Computed values

Cu2SiSSe2 in Cmc21, no. 36, (100) surface plane, 5.7 Å film
functional: r2SCAN
calculated Eg: 1.5 eV